Crystal & Space group & Theory & Result \\
\hline
Ca₈AlSn₂ & Immm, #71 & DFT (r2SCAN) & mean Bader charge (Ca) 1.16 e; mean Bader charge (Al) -3.56 e; mean Bader charge (Sn) -2.85 e \\
ZnInGa₅ & P4/mmm, #123 & DFT (r2SCAN) & mean Bader charge (Zn) 0.09 e; mean Bader charge (In) 0.25 e; mean Bader charge (Ga) -0.07 e \\
TaICl₃ & Immm, #71 & r²SCAN+rVV10 & mean Bader charge (Ta) 2.06 e; mean Bader charge (I) -0.39 e; mean Bader charge (Cl) -0.56 e \\
ScPt₇Ge₂ & I4/mmm, #139 & DFT (r2SCAN) & mean Bader charge (Sc) 1.74 e; mean Bader charge (Pt) -0.49 e; mean Bader charge (Ge) 0.84 e \\
AuPClF₃ & Pnma, #62 & r²SCAN+rVV10 & mean Bader charge (Au) 0.20 e; mean Bader charge (P) 2.76 e; mean Bader charge (Cl) -0.52 e; mean Bader charge (F) -0.82 e \\
Ag₄ZnGa₂ & Immm, #71 & DFT (r2SCAN) & mean Bader charge (Ag) -0.14 e; mean Bader charge (Zn) 0.26 e; mean Bader charge (Ga) 0.14 e \\
Pd4Pt2Ag & R-3m & DFT (r2SCAN) & mean Bader charge (Pd) 0.02 e; mean Bader charge (Pt) -0.10 e; mean Bader charge (Ag) 0.11 e \\
Pt₂Cu & Pnma, #62 & DFT (r2SCAN) & mean Bader charge (Pt) -0.19 e; mean Bader charge (Cu) 0.39 e \\